Computed values

At the DFT-r2SCAN level, an O atom (neighbours Ga at 1.84 Å (which has 4 O), Zn at 1.99 Å (4 O), Zn at 2.04 Å (4 O); 1.84 Å from the defect) at an O vacancy holding one H (charge +1; as H on metal; the missing O was bonded to 1 In and 2 Zn; nearest metals Zn at 1.8 Å, In at 2.2 Å, Zn at 2.3 Å, In at 2.8 Å and Ga at 3.1 Å) in amorphous phase of InGaZnO4 (270 K/ps quench) (remark: not checked against measurements; a learned potential made the glass; includes a lasting rearrangement of the glass; without the cell's charged background, about 0.2 eV higher per unit of positive charge; with the core hole its sign may differ) shows an O 1s binding energy shift in the initial-state approximation, relative to the O mean in the pristine film of 0.14 eV and an O 1s binding energy shift without final-state effects, relative to the same atom in the absence of the defect of 0.65 eV.

According to DFT-r2SCAN, an O atom (bonded to 1 In and 2 Ga; 3.16 Å from the defect) at an O vacancy (charge 0; the missing O was bonded to 2 In and 2 Ga; nearest metals In at 2.0 Å, In at 2.0 Å, Ga at 2.1 Å, Ga at 2.5 Å and Ga at 3.1 Å) in amorphous oxide of In and Ga in the atomic ratio 1:5 (remark: not checked against measurements; a learned potential made the glass; with the core hole its sign may differ) has an O 1s binding energy shift in the initial-state approximation, relative to the O mean in the pristine film of -0.10 eV and an O 1s binding energy shift without final-state effects, relative to the same atom in the absence of the defect of 0.20 eV.

At the DFT-r2SCAN level, an O atom (bonded to 1 Ga and 3 Zn; 3.01 Å from the defect) at an O vacancy holding one H (charge +1; as H on metal; the missing O was bonded to 1 Ga and 3 Zn; nearest metals Zn at 1.7 Å, Zn at 1.8 Å, Zn at 2.6 Å, Ga at 3.2 Å and Ga at 3.2 Å) in amorphous oxide of Ga and Zn in the atomic ratio 1:1 (remark: not checked against measurements; a learned potential made the glass; includes a lasting rearrangement of the glass; without the cell's charged background, about 0.2 eV higher per unit of positive charge; with the core hole its sign may differ) shows an O 1s binding energy shift in the initial-state approximation, relative to the O mean in the pristine film of 0.36 eV and an O 1s binding energy shift without final-state effects, relative to the same atom in the absence of the defect of 0.28 eV.

According to DFT-r2SCAN, an O atom (bonded to 1 In, 1 Ga and 1 Zn; 2.99 Å from the defect) at interstitial H (charge +1; as a hydroxyl; nearest metals Ga at 2.3 Å, Zn at 2.4 Å, Ga at 2.5 Å, Ga at 2.9 Å and In at 3.3 Å) in amorphous mixed oxide of indium, gallium and zinc in the atomic proportions 2:1:2 (remark: not checked against measurements; a learned potential made the glass; includes a lasting rearrangement of the glass; without the cell's charged background, about 0.2 eV higher per unit of positive charge; with the core hole its sign may differ) has an O 1s binding energy shift in the initial-state approximation, relative to the O mean in the pristine film of -0.26 eV and an O 1s binding energy shift without final-state effects, relative to the same atom in the absence of the defect of -0.08 eV.

According to DFT-r2SCAN, an O atom (bonded to 3 In and 1 Zn; 3.87 Å from the defect) at an O vacancy (charge 0; the missing O was bonded to 3 In and 1 Ga; nearest metals In at 1.4 Å, Ga at 2.1 Å, In at 2.3 Å, In at 2.6 Å and Zn at 3.3 Å) in amorphous mixed oxide of indium, gallium and zinc in the atomic proportions 3:2:1 (remark: not checked against measurements; a learned potential made the glass; it may ionize in a larger cell; with the core hole its sign may differ) has an O 1s binding energy shift in the initial-state approximation, relative to the O mean in the pristine film of 0.05 eV and an O 1s binding energy shift without final-state effects, relative to the same atom in the absence of the defect of -0.41 eV.

According to DFT-r2SCAN, an O atom (bonded to 4 In; 2.87 Å from the defect) at interstitial H (charge -1; as H on metal; nearest metals In at 1.8 Å, In at 2.1 Å, In at 2.9 Å, In at 2.9 Å and In at 3.2 Å) in amorphous mixed oxide of indium, gallium and zinc in the atomic proportions 10:1:1 (remark: not checked against measurements; a learned potential made the glass; usually not the lowest form at this charge; without the cell's charged background, about 0.2 eV higher per unit of positive charge; with the core hole its sign may differ) has an O 1s binding energy shift in the initial-state approximation, relative to the O mean in the pristine film of 0.24 eV and an O 1s binding energy shift without final-state effects, relative to the same atom in the absence of the defect of 0.29 eV.

At the DFT-r2SCAN level, an O atom (bonded to 4 In; 3.40 Å from the defect) at an O vacancy (charge 0; the missing O was bonded to 3 In; nearest metals In at 1.8 Å, In at 1.8 Å, In at 2.1 Å, Ga at 3.6 Å and Zn at 3.7 Å) in amorphous mixed oxide of indium, gallium and zinc in the atomic proportions 3:1:2 (remark: not checked against measurements; a learned potential made the glass; with the core hole its sign may differ) shows an O 1s binding energy shift in the initial-state approximation, relative to the O mean in the pristine film of 0.37 eV and an O 1s binding energy shift without final-state effects, relative to the same atom in the absence of the defect of 0.03 eV.

At the DFT-r2SCAN level, an O atom (bonded to 1 Ga and 2 Zn; 2.62 Å from the defect) at interstitial H (charge +1; as a hydroxyl; nearest metals Zn at 2.5 Å, Zn at 2.5 Å, Zn at 2.5 Å, In at 2.6 Å and Zn at 3.1 Å) in amorphous mixed oxide of indium, gallium and zinc in the atomic proportions 1:3:6 (remark: not checked against measurements; a learned potential made the glass; without the cell's charged background, about 0.2 eV higher per unit of positive charge; with the core hole its sign may differ) shows an O 1s binding energy shift in the initial-state approximation, relative to the O mean in the pristine film of -0.09 eV and an O 1s binding energy shift without final-state effects, relative to the same atom in the absence of the defect of 0.10 eV.

According to DFT-r2SCAN, an O atom (bonded to 2 In and 2 Zn; 2.69 Å from the defect) at interstitial H (charge +1; as a hydroxyl; nearest metals Zn at 2.5 Å, Zn at 2.5 Å, In at 2.8 Å, In at 2.9 Å and In at 3.1 Å) in amorphous oxide of In and Zn in the atomic ratio 1:1 (remark: not checked against measurements; a learned potential made the glass; without the cell's charged background, about 0.2 eV higher per unit of positive charge; with the core hole its sign may differ) has an O 1s binding energy shift in the initial-state approximation, relative to the O mean in the pristine film of 0.50 eV and an O 1s binding energy shift without final-state effects, relative to the same atom in the absence of the defect of 0.01 eV.

According to DFT-r2SCAN, an O atom (bonded to 1 Ga and 2 Zn; to 1 Ga and 3 Zn without the defect; 2.73 Å from the defect) at an O vacancy holding one H (charge +1; as H on metal; the missing O was bonded to 1 Ga and 2 Zn; nearest metals Zn at 1.7 Å, Zn at 1.8 Å, Ga at 2.6 Å, Zn at 3.1 Å and Ga at 3.2 Å) in amorphous mixed oxide of indium, gallium and zinc in the atomic proportions 1:1:2 (remark: not checked against measurements; a learned potential made the glass; without the cell's charged background, about 0.2 eV higher per unit of positive charge; with the core hole its sign may differ) has an O 1s binding energy shift in the initial-state approximation, relative to the O mean in the pristine film of -0.14 eV and an O 1s binding energy shift without final-state effects, relative to the same atom in the absence of the defect of 0.01 eV.

At the DFT-r2SCAN level, an O atom (bonded to 1 In, 1 Ga and 2 Zn; 3.32 Å from the defect) at an O vacancy holding one H (charge -1; as H on metal; the missing O was bonded to 1 In, 1 Ga and 2 Zn; nearest metals In at 1.9 Å, Ga at 1.9 Å, Zn at 2.4 Å, Zn at 2.4 Å and Zn at 3.4 Å) in amorphous mixed oxide of indium, gallium and zinc in the atomic proportions 2:1:3 (remark: not checked against measurements; a learned potential made the glass; it may ionize in a larger cell; metals trap two of the electrons, and in HSE06 such forms are almost never as stable as charge +1; without the cell's charged background, about 0.2 eV higher per unit of positive charge; with the core hole its sign may differ) shows an O 1s binding energy shift in the initial-state approximation, relative to the O mean in the pristine film of 0.22 eV and an O 1s binding energy shift without final-state effects, relative to the same atom in the absence of the defect of 0.01 eV.

According to DFT-r2SCAN, an O atom (neighbours Ga at 1.86 Å (which has 4 O), Zn at 1.99 Å (4 O), Zn at 2.00 Å (4 O), Zn at 2.09 Å (4 O)) in amorphous oxide of Ga and Zn in the atomic ratio 2:1 (melt-quench model no. 1, without defects) (remark: not checked against measurements; a learned potential made the glass) has an O 1s binding energy shift in the initial-state approximation, relative to the O mean in the pristine film of 0.16 eV.

At the DFT-r2SCAN level, an O atom (bonded to 4 Zn; 3.12 Å from the defect) at an O vacancy holding one H (charge -1; as H on metal; the missing O was bonded to 1 In and 3 Zn; nearest metals Zn at 1.5 Å, Zn at 1.8 Å, In at 2.0 Å, Zn at 2.5 Å and Zn at 3.1 Å) in amorphous In-Zn oxide (In:Zn = 1:3) (remark: not checked against measurements; a learned potential made the glass; it may ionize in a larger cell; metals trap two of the electrons, and in HSE06 such forms are almost never as stable as charge +1; without the cell's charged background, about 0.2 eV higher per unit of positive charge; with the core hole its sign may differ) shows an O 1s binding energy shift in the initial-state approximation, relative to the O mean in the pristine film of 0.18 eV and an O 1s binding energy shift without final-state effects, relative to the same atom in the absence of the defect of 0.04 eV.

At the DFT-r2SCAN level, an O atom (bonded to 3 In; 3.61 Å from the defect) at an O vacancy (charge +2; the missing O was bonded to 2 In and 1 Ga; nearest metals In at 2.1 Å, Ga at 2.4 Å, In at 2.8 Å, In at 3.1 Å and In at 3.5 Å) in amorphous oxide of In and Ga in the atomic ratio 3:1 (remark: not checked against measurements; a learned potential made the glass; includes a lasting rearrangement of the glass; without the cell's charged background, about 0.2 eV higher per unit of positive charge; with the core hole its sign may differ) shows an O 1s binding energy shift in the initial-state approximation, relative to the O mean in the pristine film of -0.04 eV and an O 1s binding energy shift without final-state effects, relative to the same atom in the absence of the defect of -0.27 eV.

According to DFT-r2SCAN, an O atom (bonded to 3 In and 1 Ga; 3.33 Å from the defect) at an O vacancy (charge 0; the missing O was bonded to 2 In and 2 Zn; nearest metals In at 1.7 Å, In at 2.2 Å, Zn at 2.2 Å, Zn at 2.6 Å and In at 3.4 Å) in amorphous mixed oxide of indium, gallium and zinc in the atomic proportions 4:2:3 (remark: not checked against measurements; a learned potential made the glass; with the core hole its sign may differ) has an O 1s binding energy shift in the initial-state approximation, relative to the O mean in the pristine film of 0.14 eV and an O 1s binding energy shift without final-state effects, relative to the same atom in the absence of the defect of -0.23 eV.

At the DFT-r2SCAN level, an O atom (neighbours In at 2.05 Å (which has 5 O), In at 2.11 Å (6 O), Zn at 2.16 Å (5 O), In at 2.19 Å (6 O)) in amorphous mixed oxide of indium, gallium and zinc in the atomic proportions 4:1:1 (melt-quench model no. 3, without defects) (remark: not checked against measurements; a learned potential made the glass) shows an O 1s binding energy shift in the initial-state approximation, relative to the O mean in the pristine film of 0.16 eV.

At the DFT-r2SCAN level, an O atom (bonded to 2 Ga and 2 Zn; 3.55 Å from the defect) at an O vacancy (charge +2; the missing O was bonded to 1 Ga and 3 Zn; nearest metals Ga at 2.1 Å, Zn at 2.2 Å, Zn at 2.4 Å, Zn at 3.1 Å and Zn at 3.1 Å) in amorphous Ga-Zn oxide (Ga:Zn = 1:2) (remark: not checked against measurements; a learned potential made the glass; without the cell's charged background, about 0.2 eV higher per unit of positive charge; with the core hole its sign may differ) shows an O 1s binding energy shift in the initial-state approximation, relative to the O mean in the pristine film of 0.82 eV and an O 1s binding energy shift without final-state effects, relative to the same atom in the absence of the defect of 0.17 eV.

At the DFT-r2SCAN level, an O atom (bonded to 1 In and 2 Ga; 3.47 Å from the defect) at interstitial H (charge +1; as a hydroxyl; nearest metals In at 2.7 Å, Ga at 2.7 Å, In at 2.7 Å, Ga at 2.8 Å and In at 2.9 Å) in amorphous oxide of In and Ga in the atomic ratio 1:1 (remark: not checked against measurements; a learned potential made the glass; includes a lasting rearrangement of the glass; without the cell's charged background, about 0.2 eV higher per unit of positive charge; with the core hole its sign may differ) shows an O 1s binding energy shift in the initial-state approximation, relative to the O mean in the pristine film of 0.27 eV and an O 1s binding energy shift without final-state effects, relative to the same atom in the absence of the defect of -0.12 eV.

At the DFT-r2SCAN level, an O atom (bonded to 1 In and 2 Ga; 3.78 Å from the defect) at an O vacancy holding two H (charge +2; as one H on metal and a hydroxyl; the missing O was bonded to 2 In, 1 Ga and 1 Zn; nearest metals Zn at 2.0 Å, Ga at 2.1 Å, In at 2.5 Å, In at 2.9 Å and Ga at 3.2 Å) in amorphous mixed oxide of indium, gallium and zinc in the atomic proportions 1:2:1 (remark: not checked against measurements; a learned potential made the glass; without the cell's charged background, about 0.2 eV higher per unit of positive charge; with the core hole its sign may differ) shows an O 1s binding energy shift in the initial-state approximation, relative to the O mean in the pristine film of 0.09 eV and an O 1s binding energy shift without final-state effects, relative to the same atom in the absence of the defect of 0.31 eV.

At the DFT-r2SCAN level, an O atom (bonded to 2 Ga and 1 Zn; 3.31 Å from the defect) at interstitial H (charge -1; as a hydroxyl; nearest metals In at 2.5 Å, Zn at 2.5 Å, In at 2.9 Å, Zn at 3.0 Å and In at 3.2 Å) in amorphous In-Ga-Zn oxide (In:Ga:Zn = 2:2:1) (remark: not checked against measurements; a learned potential made the glass; metals trap two of the electrons, and in HSE06 such forms are almost never as stable as charge +1; includes a lasting rearrangement of the glass; without the cell's charged background, about 0.2 eV higher per unit of positive charge; with the core hole its sign may differ) shows an O 1s binding energy shift in the initial-state approximation, relative to the O mean in the pristine film of -0.05 eV and an O 1s binding energy shift without final-state effects, relative to the same atom in the absence of the defect of -0.17 eV.

At the DFT-r2SCAN level, an O atom (bonded to 1 In, 1 Ga and 1 Zn; 3.86 Å from the defect) at interstitial H (charge -1; as a hydroxyl; nearest metals Ga at 2.4 Å, Zn at 2.7 Å, Ga at 2.8 Å, Zn at 2.8 Å and Zn at 3.0 Å) in amorphous mixed oxide of indium, gallium and zinc in the atomic proportions 3:1:1 (remark: not checked against measurements; a learned potential made the glass; it may ionize in a larger cell; metals trap two of the electrons, and in HSE06 such forms are almost never as stable as charge +1; includes a lasting rearrangement of the glass; without the cell's charged background, about 0.2 eV higher per unit of positive charge; with the core hole its sign may differ) shows an O 1s binding energy shift in the initial-state approximation, relative to the O mean in the pristine film of -0.27 eV and an O 1s binding energy shift without final-state effects, relative to the same atom in the absence of the defect of 0.03 eV.

At the DFT-r2SCAN level, an O atom (bonded to 2 In and 2 Ga; 3.81 Å from the defect) at an O vacancy holding one H (charge -1; as H on metal; the missing O was bonded to 2 In and 1 Ga; nearest metals Ga at 1.8 Å, In at 2.2 Å, In at 2.2 Å, Ga at 3.4 Å and In at 3.5 Å) in amorphous mixed oxide of indium, gallium and zinc in the atomic proportions 2:3:1 (remark: not checked against measurements; a learned potential made the glass; it may ionize in a larger cell; metals trap two of the electrons, and in HSE06 such forms are almost never as stable as charge +1; includes a lasting rearrangement of the glass; without the cell's charged background, about 0.2 eV higher per unit of positive charge; with the core hole its sign may differ) shows an O 1s binding energy shift in the initial-state approximation, relative to the O mean in the pristine film of 0.30 eV and an O 1s binding energy shift without final-state effects, relative to the same atom in the absence of the defect of 0.08 eV.

According to DFT-r2SCAN, an O atom (bonded to 2 In and 1 Ga; 2.92 Å from the defect) at an O vacancy holding one H (charge -1; as H on metal; the missing O was bonded to 3 In and 1 Ga; nearest metals In at 1.7 Å, Ga at 2.2 Å, In at 2.2 Å, Ga at 2.5 Å and Ga at 3.5 Å) in amorphous oxide of In and Ga in the atomic ratio 2:1 (remark: not checked against measurements; a learned potential made the glass; metals trap two of the electrons, and in HSE06 such forms are almost never as stable as charge +1; without the cell's charged background, about 0.2 eV higher per unit of positive charge; with the core hole its sign may differ) has an O 1s binding energy shift in the initial-state approximation, relative to the O mean in the pristine film of 0.19 eV and an O 1s binding energy shift without final-state effects, relative to the same atom in the absence of the defect of 0.44 eV.

At the DFT-r2SCAN level, an O atom (bonded to 1 In and 3 Zn; 3.86 Å from the defect) at an O vacancy holding one H (charge -1; as H on metal; the missing O was bonded to 1 In and 3 Zn; nearest metals Zn at 1.6 Å, Zn at 1.8 Å, In at 2.0 Å, Zn at 2.2 Å and Zn at 3.1 Å) in amorphous mixed oxide of indium, gallium and zinc in the atomic proportions 5:1:6 (remark: not checked against measurements; a learned potential made the glass; it may ionize in a larger cell; metals trap two of the electrons, and in HSE06 such forms are almost never as stable as charge +1; without the cell's charged background, about 0.2 eV higher per unit of positive charge; with the core hole its sign may differ) shows an O 1s binding energy shift in the initial-state approximation, relative to the O mean in the pristine film of -0.02 eV and an O 1s binding energy shift without final-state effects, relative to the same atom in the absence of the defect of -0.10 eV.